LaDyO3 (space group Pnma) by DFT-r2SCAN => ρ 7.60 g/cc, energy relative to competing phases 18 meV atom⁻¹
As3TeSe2 (space group P-3m1) by r²SCAN+D4 => magnetization M 0.00 Bohr magnetons per atom
ZnGe2O5 (space group Cmcm) by DFT-HSE06 => formation energy -1.58 eV/atom
LaYO2(O2) (space group Cm), (010) slab by DFT-r2SCAN (remark: on (010), next to O and Y) => energy of dissociatively adsorbed H2 with adjacent fragments, using the r²SCAN functional -0.26 eV
InAsSe (space group Pnma) by r²SCAN+rVV10 => exfoliation energy 21.6 meV/Å^2
Ag2HgGeSe4 (space group I-42m) by HSE06+D3 => atomic volume 25.4 A^3/atom
M′-type NdTaO4 by DFT-r2SCAN => ρ 8.13 g/cc, energy relative to competing phases -67 meV atom⁻¹
Zr4RuTe4 (space group I4/m), (110) surface by DFT-r2SCAN => electron work function 3.53 eV
Y2IrTe (space group R-3m) by r²SCAN+rVV10 => magnetization M 0.00 Bohr magnetons per atom
Bi12SnO20 (space group I23), Fe dopant on a Bi site by r²SCAN, against HSE06's band edges => donor energy level below the bottom of the conduction band 2.65 eV, acceptor transition level relative to the valence band maximum 2.62 eV, ionization energy of the deepest defect level, measured from the nearer band edge 0.89 eV
Pd2PtCu (space group Cmmm), (110) slab by DFT-r2SCAN => surface energy per unit area 1.63 J/m^2
ScNbSi (space group Pnma) by DFT-r2SCAN (remark: the magnetic order is undecided) => maximum atomic magnetic moment μ_max 0.18 μB, spontaneous magnetization 0.12 T, unsigned degree of spin polarisation at E_F 16 %, ferromagnetic stabilization energy relative to the lowest competing magnetic order 0.0 meV per magnetic atom